| Compound | Symmetry | Method | Result |
|---|---|---|---|
| Sr4Pt | Cmce | r²SCAN+rVV10 | elastic constant (C44) 6.2 GPa; elastic constant (C55) 11.0 GPa; elastic constant (C66) 7.5 GPa |
| Ba5Ho8Mn4O21 | I4/m | r²SCAN+U | elastic constant (C16) 6.7 GPa |
| GdCu2Si2 | I4/mmm | DFT-r2SCAN | elastic constant (C11) 224 GPa; elastic constant (C12) 53.0 GPa; elastic constant (C13) 84.4 GPa; elastic constant (C33) 216 GPa; elastic constant (C44) 96.3 GPa; elastic constant (C66) 68.2 GPa |
| C13H13F3O2 | P-1 | r²SCAN+rVV10 | elastic constant (C11) 23.6 GPa; elastic constant (C12) 4.2 GPa; elastic constant (C13) 7.6 GPa; elastic constant (C22) 36.7 GPa; elastic constant (C23) 6.7 GPa; elastic constant (C33) 18.4 GPa |